First-principles data

Crystal & Case & Theory & Remark & log10 of the ratio of the uptake rate on Ru(0001) to that on SiO$_{2}$ at 150 °C \\
\hline
bare Ru(0001) versus amorphous SiO2 with 4.1 OH per nm² & initial uptake of tricarbonyl(trimethylenemethane)ruthenium after the inhibitor thiophene (100 Pa; a layer with a one-molecule gap in each cell wherever it stays), precursor at 10 Pa & transition-state theory on rev-vdW-DF2//r2SCAN+rVV10 (no better than guessing on published processes) & this method missed its lab check on sticking probabilities; first steps on ideal surfaces, not a film's selectivity; one patch of a glass that a learned potential made; the reference surface relaxed to a lower form; the slab has a lower form; this approach missed its lab check on selectivity; uptake on Ru(0001) is rough & 7.1 \\